r2SCAN, against HSE06's band edges gives Ca_i in polar orthorhombic zirconium(IV) oxide a defect's donor level, below the conduction-band bottom of 0.96 eV, a defect's acceptor level, above the valence-band top of 4.75 eV and a defect's deepest level, from the nearer band edge of 1.25 eV.